We ran r2SCAN+rVV10 on the reaction Ru(EtCp)2 → C14H17Ru* + H* (by C-H scission, on the surface's metal atoms; Ru(EtCp)2 = bis(ethylcyclopentadienyl)ruthenium) on W(110), with half a layer of O in threefold hollows (2×1) (1.13 nm² cell) and found that its q_Bader of the reacting W atom at the transition state is 0.61 e, its q_Bader of the reacting C atom at the transition state is -0.44 e and its q_Bader of the reacting H atom at the transition state is -0.07 e.